DFT results

When Sb substituting for Te (site 4 of 4) in SnGe4STe4 (Cm) (1 in 12) is calculated with PET-OMAD-S (machine-learned potential) (remark: doubtful: it includes the strain energy of another functional's geometry), the substitution energy E_sub is 0.5 eV.